Calculated properties

Within GAM, ordered In0.75Ga0.25As0.5Sb0.5 in Amm2 is found to have a ΔHf of -0.09 eV/atom. Within PBEsol, a neutral Nb-on-Ti antisite (site 2 of 2) in ordered TiTa0.25Nb0.75C2 in C2/m (48-atom cell, chemical potentials of the pure elements) is found to have a defect formation enthalpy ΔHf of 0.68 eV. Within HSE06, Zn substituting for Na in KNaOsCl6 in P312 (1 in 6) (remark: doubtful: the cells may differ in a second way, such as a distortion that only some of them made, so their differences needn't come from the stated change) is found to have a calculated largest energy gap near the Fermi level of 0.942 eV and a calculated E_LUMO − E_HOMO of 0.214 eV. A neutral Be self-interstitial in BeV2O6 in C2 (36-atom cell, chemical potentials of the pure elements) was studied in PBEsol, where its defect formation enthalpy ΔHf equals -2.68 eV. Within r²SCAN+SOC, a neutral vacant Au site in Zr2PdAu in P4/mmm (32-atom cell, chemical potentials of the pure elements) (remark: doubtful: it includes the strain energy of another functional's geometry) is found to have a defect formation enthalpy ΔHf of 2.54 eV. A (110) film of LaCN2F (about 13 Å thick (on the ordered crystal's own axes)) was studied in PBEsol, where its ionization potential (IP) equals 5.37 eV. A vanadium atom occupying a Mo lattice site (site 2 of 4) in TiMo7 in P4/mmm (1/28 substitution) was studied in BEEF-vdW, where its mean density of states in a window of roughly ±0.4 eV centred on EF equals 0.609 states/eV per atom. A neutral Pd vacancy (site 3 of 7) in Pd14CuBi in Amm2 (32-atom cell, from the pure elements) was studied in AM05 (remark: doubtful: it includes the strain energy of another functional's geometry), where its defect formation enthalpy ΔHf equals 1.45 eV. Bi2Si2O7 in C2/m was studied in HSE06, where its calculated band-gap energy equals 3.49 eV. Within r²SCAN+SOC, a neutral Ba-on-Sr antisite in BaSr4Ca4 in I4/mmm (27-atom simulation cell) is found to have a mean density of states in a window of roughly ±0.4 eV centred on EF of 1.225 states/eV per atom. Within HSEsol, a neutral Rh-on-vanadium antisite in Sc2VRh5B2 in P4/mbm (40-atom simulation cell) is found to have a mean density of states in a window of roughly ±0.4 eV centred on EF of 0.254 states/eV per atom, a spin polarization near the Fermi level of 14.91 %, a total magnetic moment per cell of 5.752 μB and a largest atomic spin magnetic moment of 1.720 μB. Pt2Ni5Al7 in P2/m was studied in r2SCAN, where its mean density of states in a window of roughly ±0.4 eV centred on EF equals 0.385 states/eV per atom. A neutral vacant Sn site in Heusler ZrRu2Sn (32-atom cell, chemical potentials of the pure elements) was studied in rev-vdW-DF2 (remark: doubtful: it includes the strain energy of another functional's geometry), where its defect formation enthalpy ΔHf equals 5.16 eV. A Pd atom occupying a Sc lattice site (site 1 of 2) in scandium(III) sulfide in Fddd (1/16 substitution) was studied in AM05, where its calculated E_LUMO − E_HOMO equals 0.092 eV. Within PBEsol, BaCa2Mg2Sn2 in R-3m is found to have a mean atomic volume of 30.1 Å³ per atom. An In atom occupying a Ti lattice site (6-fold site) in Ti2Ni in Fd-3m (1/16 substitution) was studied in HSE06, where its mean density of states in a window of roughly ±0.4 eV centred on EF equals 0.551 states/eV per atom. Within LDA, Re substituting for In in zinc-blende InP in F-43m (1 in 16) (remark: doubtful) is found to have a calculated largest energy gap near the Fermi level of 0.431 eV. In experiments on undoped InP (F-43m), the band gap is 1.35 eV (300 K). Within HSE06, a Hf2Pt2InSb(110) slab in I-42d (t_film = 6.7 Å) is found to have a calculated band-gap energy of 0.00 eV. Within BLYP, a FeCo2Ni(11-20) slab in R3m (t_film = 3.7 Å) is found to have an electron work function of 3.60 eV. Within r2SCAN, Nb3V5Pd in Imm2 is found to have a mean atomic volume of 15.1 Å³ per atom. A 2D sheet of ordered GaTe0.5Se0.5 in Pnma (thickness 1 layer) was studied in TASK, where its hole eff. mass (directional harmonic avg.) equals 2.465 m₀. Within r2SCAN, the (110) surface of Pt8Ge in I4/mmm (11.7 Å film) is found to have a mean density of states in a window of roughly ±0.2 eV centred on EF of 1.065 states/eV per atom. a Fe3Co4Ge2(0001) slab in P-3m1 (t_film = 7.4 Å) was studied in PET-OMat-S (machine-learned potential), where its specific surface energy equals 2.18 J m-2. NiZn2Al6 in P31m was studied in r2SCAN, where its mean density of states in a window of roughly ±0.4 eV centred on EF equals 0.284 states/eV per atom.